Computed values

Crystal, Space group, Case, Functional, Volume per atom [Å³ per atom]
C₂Li₂O₄, P2₁/c, -, r2SCAN+rVV10, 9.3
NiPt5, Cmmm, -, r2SCAN meta-GGA, 14.7
ScFe₃Co₈Ga₄ intermetallic, R3̄m, -, r2SCAN meta-GGA, 11.8
FGdSe, P4/nmm, -, r2SCAN meta-GGA, 18.3
Pb9TiO11, P1, no spin, r2SCAN+rVV10, 18.2
BaCu16Cd7Sn8S32, I-42m, -, r2SCANh, 21.5
bismuth tin telluride Bi₂Sn₃Te₆, R3̄m, -, r2SCAN+rVV10, 33.4
strontium gallium oxide Sr₃Ga₂O₆, R3, -, r2SCAN meta-GGA, 16.3